optB86b-vdW gives the (11$\bar{2}$0) facet of CoWP$_{2}$ in #194 (t$_{film}$ = 6.5 Å) (remark: doubtful: it includes the strain energy of another functional's geometry) a surface energy of 2.56 J/m2. HSE06 predicts that the (001) facet of Sc$_{4}$BBi$_{2}$ in #139 (t$_{film}$ = 15.0 Å) (remark: doubtful: it includes the strain energy of another functional's geometry) has a surface energy of 0.52 J/m2. r2SCAN+SOC gives the (101) surface of CaLa2Pt2 in P4/mbm (14.4 Å film) (remark: doubtful: it includes the strain energy of another functional's geometry) a surface energy of 1.04 J/m2. SOGGA gives the (100) facet of NdCuGa$_{3}$ in #107 (t$_{film}$ = 4.2 Å) (remark: doubtful: it includes the strain energy of another functional's geometry) a surface energy of 1.34 J/m2. PBEsol gives the (11$\bar{2}$0) facet of HfTa$_{2}$Nb$_{2}$ in #166 (t$_{film}$ = 11.7 Å) a surface energy of 2.28 J/m2. PET-OMat-S (machine-learned potential) gives the (010) surface of ZnSnPSb in Cc (8.4 Å film) a surface energy of 0.49 J/m2. r2SCAN+rVV10 predicts that the (11$\bar{2}$0) facet of V$_{2}$PdAgS$_{4}$ in #164 (t$_{film}$ = 4.7 Å) (remark: doubtful: it includes the strain energy of another functional's geometry) has a surface energy of 1.26 J/m2. PET-MAD-S 1.6 (machine-learned potential) predicts that the (0001) facet of Au$_{3}$AgSn$_{3}$ in #148 (t$_{film}$ = 11.5 Å) has a surface energy of 0.42 J/m2. PET-OMAD-S (machine-learned potential) gives the (100) facet of Ta$_{2}$Mo in #12 (t$_{film}$ = 16.0 Å) a surface energy of 3.08 J/m2. PBEsol predicts that the (110) facet of pyrite-type MgTe$_{2}$ (t$_{film}$ = 12.4 Å) has a surface energy of 0.52 J/m2. HSE06 gives the (100) surface of AuSn5P4 in I4/mmm (5.9 Å film) (remark: doubtful: it includes the strain energy of another functional's geometry) a surface energy of 0.63 J/m2. r2SCAN gives the (110) facet of Ta$_{3}$VW$_{4}$ in #123 (t$_{film}$ = 4.5 Å) a surface energy of 3.08 J/m2.